HSE06 gives hafnium-site germanium (Ge_Hf) in HZO (space group #7) (M_tot = 1 μ_B at q = +1, M_tot = 0 μ_B at q = 0) a mass-weighted displacement ΔQ between the charge states (+1/0) of 3.54 amu^½ Å and a largest displacement of an atom between the charge states (+1/0) of 0.24 Å. optB88-vdW//rev-vdW-DF2 gives the surface reaction Mo((CH3)3CN)2Cl2(a) → Mo((CH3)3CN)Cl2(a) + (CH3)3CN(a) on Mo(110) with a preadsorbed B density of 24.0 nm⁻² (surface cell area 1.75 nm²) (remark: the same calculation in rev-vdW-DF2 missed its lab check on clean surfaces' barriers; the barrier may be far too high, as the path may not begin at the reactant's lowest pose; the search may have missed a lower arrangement of the layer; the clean surface was searched harder than the layer) an energy of the transition state less that on the clean surface, both relative to the gas of 3.76 eV. DD-PBE0 on HSE06 geometries gives aluminum-site potassium (K_Al) in wurtzite aluminum nitride (charge -1, spin 1/2, about Cs symmetry, nucleus: Al with 4 N at 1.87 to 1.91 Å, 1.91 Å from the atom with the most spin) (remark: the isotropic part lacks core polarization) an isotropic ²⁷Al hyperfine coupling a of -21.7 MHz and an axial ²⁷Al hyperfine coupling b (A∥ = a + 2b) of 0.81 MHz. harmonic transition-state theory on rev-vdW-DF2 predicts that the reaction AlH(dmap)* → AlH* + dmap* on Al/Cu-terminated θ-CuAl2(101) (dmap: 1-dimethylamino-2-propoxide) (remark: this method missed its lab check on barriers; the surface itself rearranges; DFT didn't follow the whole path) has a log10 of the forward rate constant in s⁻¹ (200 °C) of 1.0, a log10 of the forward rate constant in s⁻¹ (300 °C) of 3.0, a log10 of the forward rate constant in s⁻¹ (400 °C) of 4.4 and a log10 of the backward rate constant in s⁻¹ (300 °C, per site at unit coverages) of 7.2. rev-vdW-DF2 gives an antiparallel bilayer of H-WTe2 on ZrS2 in AbC BaB stacking (sites labeled bottom to top, uppercase for anions and lowercase for cations, strained to the same lattice parameter) (remark: not checked against measurements; rough, as the gap is nearly or fully closed; sensitive to the choice of valence shells) an energy relative to AbC AcA stacking of 35.78 meV per unit cell and an interlayer spacing between the facing atomic planes of 3.282 Å. HSE06 band edges on the r2SCAN+rVV10 line-up gives the short-circuited Ru(0001)/Pca2_1-Hf0.5Zr0.5O2(111)/Ru(0001) heterostructure (6 cation planes, ordered alloy, hcp Ru strained to fit the film, single-domain abrupt model, P vs cubic fluorite, top-interface electrode layer of Pt instead of Ru, P↓ away from the top) (remark: this method missed its lab check) an electron barrier (interface that the polarization points away from) of 2.75 eV, an electron barrier (interface that the polarization points toward) of 2.49 eV, a hole barrier (interface that the polarization points away from) of 2.99 eV and a hole barrier (interface that the polarization points toward) of 3.26 eV. r²SCAN gives ZnO (P63mc) with As on 2.78% of the Zn sites (1.2×10²¹ cm⁻³) (periodic array of neutral dopants, at the undoped r2SCAN lattice, site symmetry m, no spin-orbit coupling) (remark: not checked against measurements; another form is close in energy, and other methods may prefer it; one dopant per cell can't show mixed charge states) a number of free electrons per dopant of 1. LAK on r2SCAN geometries gives an O atom (bonded to 3 Ga and 1 Zn; to 2 Ga and 1 Zn without the defect; 3.84 Å from the defect) at interstitial H (charge +1; as a hydroxyl; nearest metals Ga at 2.5 Å, Ga at 2.5 Å, Zn at 2.9 Å, In at 3.0 Å and In at 4.0 Å) in amorphous phase of In-Ga-Zn-O with 1:2:1 cation stoichiometry (remark: such values missed their lab check; a learned potential made the glass; includes a lasting rearrangement of the glass) a quadrupole coupling C_Q of ¹⁷O of 5.30 MHz.